First-principles data

According to r²SCAN, a carbon dopant on an oxygen site in m-ZrO2 (4-coordinate O site, mean O–Zr bond length 2.21 Å, spin-only moments 1 μB (charge +1) and 0 μB (charge 0), charge +1 in a higher-lying local minimum) (remark: one charge is never the lowest (negative U)) has a generalized coordinate change ΔQ, charge states +1/0 of 2.80 amu^½ Å and a largest atomic displacement between the +1 and 0 charge states of 0.35 Å.
At the r²SCAN level, a titanium vacancy in antiferrodistortive SrTiO3 (net spin moment: 1 μB for charge -3, 0 μB for charge -4) (remark: one charge is never the lowest (negative U); one charge would lose its carrier to a band; depends on the cell's size; may include a distortion of the host itself) shows a generalized coordinate change ΔQ, charge states -3/-4 of 2.97 amu^½ Å and a largest atomic displacement between the -3 and -4 charge states of 0.24 Å.
At the HSE06 level, an O vacancy near the interface of HfO2/SiO2 on Si(001) (model 2) (within amorphous SiO2, 1.6 Å from interface 3 (second SiO2/HfO2 boundary), site bound to 1 Hf + 2 Si) (remark: one site in one model; one charge is only metastable; the defect moves or rebonds away from this site; not converged with the cell's size; this method missed its lab check; includes rebonding) shows an offset ΔQ of the potential energy minima in the configuration coordinate diagram, +2/+1 of 22.2 amu^½ Å.
At the DD-r²SCAN level, a boron antisite on the nitrogen site in h-BN (net spin moment: 1 μB for charge +1, 0 μB for charge 0) shows a generalized coordinate change ΔQ, charge states +1/0 of 9.45 amu^½ Å and a largest atomic displacement between the +1 and 0 charge states of 0.95 Å.